DFT results

Within B3LYP-D4/C-PCM with no outer waters, [Zr(H3SiO4)2(OH)3(H2O)]⁻(aq) (distorted octahedral, singlet, ligand bound by 2 O, protonated at O ×6; ligand, in any protonation state: silicate) is found to have a shortest bond length d(Zr–O) between the Zr centre and the ligand of 2.105 angstrom, a longest bond length from Zr to the ligand's O of 2.163 angstrom, a shortest bond distance r(Zr–OH) of 2.011 angstrom, a Zr–OH bond length (max) of 2.100 angstrom and a Zr–OH2 bond length of 2.404 angstrom.